When monoclinic C4H12N2NiO6S2 (space group P21/c, monoclinic) is calculated with r2SCAN+rVV10, the magnetic moment per atom is 0.07 μ_B/atom.

When trigonal CeYGeCl2 (space group P3m1, trigonal) is calculated with r2SCAN+rVV10, the cell volume per atom is 27.6 Å^3/atom.